First-principles data

DFT-r2SCAN gives monoclinic Ag2 Au1 Cl6 Cs3 (C2/m) a heat of formation of -1.34 eV per atom.
DFT-PBEsol predicts that V2NiSi (P4/mmm) has a heat of formation of -0.48 eV per atom.
DFT-r2SCAN gives orthorhombic Mn4 Si3 Sn1 Y2 (Amm2) a heat of formation of -0.50 eV per atom.
DFT-PBEsol predicts that cubic In1 Rh1 Ru1 Ti1 (F-43m) has a heat of formation of -0.57 eV per atom.
DFT-PBEsol predicts that orthorhombic Cd3 S2 Se1 (Pmn21) has a heat of formation of -0.61 eV per atom.
DFT-PBEsol predicts that rhombohedral F1 Mg2 N1 (R-3m) has a heat of formation of -1.78 eV per atom.
DFT-r2SCAN gives orthorhombic Ag1 I2 Rb3 (Immm) a heat of formation of -1.16 eV per atom.
DFT-HSE06 predicts that trigonal C1 Ti1 W1 (P31m) has a heat of formation of -0.55 eV per atom.
RPA@r2SCAN predicts that cubic Al1 Cu1 Ir1 Pt1 (F-43m) has a heat of formation of -0.56 eV per atom.
DFT-PBEsol predicts that AgInGeTeS3 (P1) has a heat of formation of -0.32 eV per atom.
DFT-r2SCAN gives tetragonal Al1 Ba1 Ga1 Se4 (P4/nbm) a heat of formation of -1.40 eV per atom.
DFT-r2SCAN predicts that cubic Al1 Cu2 Pd1 (F-43m) has a heat of formation of -0.39 eV per atom.